NaTl3Br4 in Cmmm, +2% uniaxial strain along [010] / PBEsol / strain energy 1.694 meV atom⁻¹ / σ_uniaxial (tensile > 0) 0.779 GPa